Simulation summary

With DFT-r2SCAN, we obtain for rhombohedral I6O18Rb2Rh in R-3 a basal-plane hole effective mass of 34 m₀ and a c-axis hole effective mass of 37 m₀.
Calculations on triclinic FeLi4NbO12Te2 in P1 with r2SCAN+U yield a hole effective mass along a direction 9° from [110] of 2.9 m₀ and a hole effective mass along a direction 12° from [1−10] of 9.4 m₀.
Calculations on tetragonal CuK2O7P2 in P-42_1m with DFT-r2SCAN yield a basal-plane hole effective mass of 2.4 m₀.
With DFT-r2SCAN, we obtain for orthorhombic NaYSiO4 (sodium yttrium orthosilicate) in Pnma a hole effective mass along [010] of 1.6 m₀ and a c-axis hole effective mass of 3.9 m₀.
Calculations on tetragonal Ca2LiNSe in P4/mmm with DFT-r2SCAN yield a basal-plane hole effective mass of 0.51 m₀ and a c-axis hole effective mass of 8.0 m₀.
Calculations on orthorhombic CsHgLaTe3 in Cmcm with r2SCAN+rVV10 yield a m_h* along a of 0.26 m₀, a hole effective mass along [010] of 1.8 m₀ and a c-axis hole effective mass of 1.8 m₀.
With DFT-r2SCAN, we obtain for monoclinic Ag2S4SbY in P2/m a m_h* (18° from c) of 0.11 m₀, a hole mass 18° off the bc-plane normal of 0.63 m₀ and a hole effective mass along [010] of 0.87 m₀.
With DFT-r2SCAN, we obtain for orthorhombic Mo2O8SmTl in Pbcn a m_h* along a of 2.3 m₀ and a c-axis hole effective mass of 3.8 m₀.
Calculations on trigonal Br6K2U in P-31m with r2SCAN+rVV10 yield a basal-plane hole effective mass of 50 m₀ and a c-axis hole effective mass of 18 m₀.
With DFT-r2SCAN, we obtain for NaOsO4 in I41/a a basal-plane hole effective mass of 5.1 m₀.
With r2SCAN+rVV10, we obtain for monoclinic S4Sn3Sr in Pm a hole effective mass along [010] of 0.21 m₀, an effective hole mass along a direction 7° from the a axis of 0.26 m₀ and a hole effective mass at 7° from the normal to the ab plane of 2.8 m₀.
Calculations on NiBSe3 in C2/m with r2SCAN+rVV10 yield a hole effective mass along [010] of 0.40 m₀, a m_h* along a of 0.41 m₀ and a hole effective mass perpendicular to the ab plane of 7.4 m₀.
Calculations on monoclinic Ba2GeS4 in P2_1/m with r2SCAN+rVV10 yield a hole effective mass along [010] of 0.28 m₀, a hole mass 5° off the bc-plane normal of 5.1 m₀ and a m_h* (5° from c) of 6.2 m₀.
Calculations on monoclinic Co2Ge2NbV in Pm with DFT-r2SCAN yield an effective hole mass along a direction 7° from the a axis of 1.3 m₀, a hole effective mass along [010] of 1.5 m₀ and a hole effective mass at 7° from the normal to the ab plane of 1.6 m₀.
With DFT-r2SCAN, we obtain for Rb3TiF7 in P4/mbm a basal-plane hole effective mass of 4.3 m₀ and a c-axis hole effective mass of 17 m₀.
With r2SCAN+U, we obtain for Ni2Co(PO4)2 in P21 a m_h* along a of 9.7 m₀ and a hole effective mass along [010] of 14 m₀.